Computed values

Q: What does HSE06 give for Pt-site Ni (Ni<sub>Pt</sub>) in Ca<sub>2</sub>Pt<sub>3</sub>Sn [R-3m] (1 in 12)?
A: The substitution energy is 1.27 eV.

Q: What does PBEsol give for vanadium-site Mo (Mo<sub>V</sub>) in Nb<sub>2</sub>V<sub>3</sub>Rh [P6<sub>3</sub>/mmc] (16.7% Mo)?
A: The density of states within about 0.4 eV of the Fermi level is 1.058 states/eV per atom.